DFT results

## amorphous SiO2 with 4.1 OH groups/nm², N atom (in C3H10N, which has no bond to the surface; bonded to 2 H and 2 C; donating 2 H bonds to O) of reacted HNEtMe (turned into C3H10N (with H from the slab, with no bond to the surface)), adsorption density 0.69 nm⁻²
PBEsol ΔSCF on r2SCAN+rVV10 geometries results
remark: not checked against measurements; one small patch, and a learned potential made the glass; the surface is metastable, as it has a lower form; other products may be lower
core-level N 1s binding-energy shift (relative to N bonded to H and 2 C in gaseous HNEtMe): 2.06 eV

## clean (001) face of TiSi2 in the C54 structure, N atom (in C8H24N4Ta; bonded to 2 C and Ta; N-C 1.44 to 1.46 Å, N-Ta 2.04 Å) of reacted Ta(NMe2)5 (split into C8H24N4Ta (on Si and Ti) and C2H6N (on Ti)), adsorption density 0.64 nm⁻²
RPBE ΔSCF on r2SCAN+rVV10 geometries results
remark: not checked against measurements; the thin slab distorts; the surface is metastable, as it has a lower form; other products may be lower
core-level N 1s binding-energy shift (relative to N bonded to 2 C and Ta in gaseous Ta(NMe2)5, the mean over its unlike such atoms, after adding the adsorbate-free surface's work function): -0.78 eV

## beta-Si3N4 [P63/m], C on Si's site, charge 0, atom: N with 3 Si at 1.72 to 1.73 Å, 3.2 Å from the defect
r2SCAN ΔSCF results
remark: such values missed their lab check
core-level N 1s binding-energy shift (relative to the same site in the perfect crystal): -0.13 eV
core-level N 1s binding-energy shift (relative to the mean over N's sites in the perfect crystal): -0.03 eV
initial-state part of the N 1s shift (relative to the same site in the perfect crystal): -0.17 eV
final-state (screening) part of the N 1s shift (relative to the same site in the perfect crystal): 0.04 eV

## wurtzite aluminum nitride [P6_3mc], nitrogen–aluminum divacancy, charge -2, atom: N with 3 Al at 1.78 to 1.80 Å, 2.1 Å from the defect
HSE06 ΔSCF on r2SCAN geometries results
remark: such values missed their lab check
core-level N 1s binding-energy shift (relative to the perfect crystal): -2.64 eV

## clean Si(100)-p(2×2) with buckled dimers, N atom (in C2H6N; bonded to 2 C, and to Si of the surface) of the adsorbed product of the step HfCp(NMe2)3 → Hf(C5H5)(NMe2)2* + NMe2*, adsorption density 0.85 nm⁻²
PBEsol ΔSCF on r2SCAN+rVV10 geometries results
remark: not checked against measurements; the product may have lower forms
core-level N 1s binding-energy shift (relative to N bonded to 2 C and Hf in gaseous HfCp(NMe2)3): 0.03 eV

## clean (110) surface of RuAl, N atom (bonded to 2 H and N, and to Ru of the surface; one of 2 alike) of intact adsorbed N2H4, adsorption density 1.00 nm⁻²
RPBE ΔSCF on r2SCAN+rVV10 geometries results
remark: not checked against measurements
core-level N 1s binding-energy shift (relative to N bonded to 2 H and N in gaseous N2H4, after adding the adsorbate-free surface's work function): -0.22 eV

## bare Mo(110) slab, N atom (bonded to 3 Mo of the surface) of adsorbed atomic N, adsorption density 0.89 nm⁻²
RPBE ΔSCF on r2SCAN+rVV10 geometries results
remark: not checked against measurements
core-level N 1s binding-energy shift (relative to N bonded to 3 H in gaseous NH3, after adding the adsorbate-free surface's work function): -4.62 eV

## bare α-Al2O3(0001), N atom (bonded to 2 C and Zr, and to Al of the surface; one of 2 alike) of intact adsorbed ZrCp(NMe2)3, coverage 0.73 per nm²
PBEsol ΔSCF on r2SCAN+rVV10 geometries results
remark: not checked against measurements; partly dissociated, with a bond stretched by over 18%; at best metastable, as a reacted form is lower
core-level N 1s binding-energy shift (relative to N bonded to 2 C and Zr in gaseous ZrCp(NMe2)3): 0.38 eV